Simulation summary

Crystal; Symmetry; System; Theory; Remark; Nearest-neighbour distance dNN of Ru (neighbour: F), charge -2 [Å]; off-center distance of the Ru dopant, charge state -2 [Å]; Nearest-neighbour distance dNN of Ru (neighbour: F), charge -3 [Å]; off-center distance of the Ru dopant, charge state -3 [Å]
CaF2; Fm-3m; Ru on Ca's site; r2SCAN; this charge state isn't settled; 2.11; 1.34; 2.11; 1.10